DFT results

| Compound | Symmetry | System | Functional | Remark | Formation energy [eV per atom] |
|---|---|---|---|---|---|
| orthorhombic strontium copper tin germanide (Sr2Cu2SnGe3) | Amm2 | - | LAK | doubtful: it includes the strain energy of another functional's geometry | -0.33 |
| rhombohedral indium lithium sulfide (InLiS) | R-3m | - | PET-OMat-S (machine-learned potential) | - | -0.41 |
| tetragonal intermetallic Mg3WPd12 | P4/mmm | - | GGA-PBEsol | - | -0.39 |
| trigonal Ge2Ga2Te5 | P-3m1 | - | vdW-DF-C09 | - | -0.18 |
| Sc3Zn4Si4 | Immm | - | PET-OMat-S (machine-learned potential) | - | -0.39 |
| Zn2SbNi3O8 | R-3m | - | HSE | not the ground state | -1.45 |
| orthorhombic titanium vanadium chromium nitride (TiV2CrN4) | Imma | Imma order with 46% unlike pairs | MACE-MPA-0 (machine-learned potential) | - | -1.08 |
| rhombohedral CaYB2O6 | R-3 | - | BLYP | - | -3.04 |
| tetragonal intermetallic Mg3Pt4Al | I4/mmm | - | HSE | - | -1.06 |
| rhombohedral scandium indium gallium oxide (Sc2InGaO6) | R-3 | R-3 order with 33% unlike pairs | MACE-MPA-0 (machine-learned potential) | - | -2.70 |
| tetragonal intermetallic Nb3Mn | P4/nmm | - | PET-OMat-S (machine-learned potential) | not the ground state | 0.06 |
| trigonal intermetallic Hf6PtSn | P3 | - | MS2 | doubtful: it includes the strain energy of another functional's geometry | -0.45 |
| orthorhombic intermetallic Ta2Co3Al | Cmmm | - | SOGGA | doubtful: it includes the strain energy of another functional's geometry | -0.28 |
| Ba2Pd4AuSb3 | P-4m2 | - | SevenNet-l3i5 (machine-learned potential) | - | -0.75 |
| tetragonal lithium oxide (LiO2) | P42/mnm | - | LDA | - | -1.01 |
| monoclinic magnesium cadmium selenide (MgCd3Se4) | C2/m | - | r²SCAN | - | -0.84 |
| YbZn2P2 | P-3m1 | - | LDA | doubtful: it includes the strain energy of another functional's geometry | -0.81 |
| hexagonal intermetallic Y3NiZn2Al3 | P-62m | - | SevenNet-l3i5 (machine-learned potential) | - | -0.55 |
| monoclinic strontium magnesium gallium arsenide (Sr2MgGa2As4) | C2/m | - | r²SCAN | - | -0.85 |
| tetragonal intermetallic TiCr2Co9 | P4/mmm | - | HSE | doubtful: a missing or small moment may come from starting with too little spin, or none | 0.72 |
| triclinic BaAu2SnSeS3 | P1 | - | GGA-PBEsol | - | -0.74 |
| TiMo3Ge8 | Pm | - | r²SCAN | - | -0.17 |
| Ba2Pd2SeS3 | C2 | - | optB88-vdW | doubtful: it includes the strain energy of another functional's geometry | -1.49 |
| tetragonal scandium gallium telluride (Sc5GaTe4) | I4/m | - | r2SCAN+rVV10 | doubtful: it includes the strain energy of another functional's geometry | -1.22 |
| orthorhombic intermetallic Mo5Cr3 | Cmmm | - | MACE-MPA-0 (machine-learned potential) | - | 0.08 |
| Nb3Si2 | P4/mbm | - | HSE | - | -0.78 |
| trigonal W3S2Se4 | P3m1 | - | HSE06+D3(BJ) | doubtful: it includes the strain energy of another functional's geometry | -0.71 |
| orthorhombic HgSnSeTe | Amm2 | - | r2SCAN+rVV10 | - | -0.15 |
| triclinic GeC2N2Se2 | P-1 | - | LDA | doubtful: it includes the strain energy of another functional's geometry | 0.43 |
| orthorhombic strontium indium silicide (Sr4InSi3) | Pmm2 | - | r²SCAN | - | -0.53 |
| Fe2Co3MnNi2 | Cmmm | - | HSE | not the ground state; doubtful: it includes the strain energy of another functional's geometry | 0.01 |
| hexagonal intermetallic La3RhCd3Sn2 | P-62m | - | r²SCAN | - | -0.73 |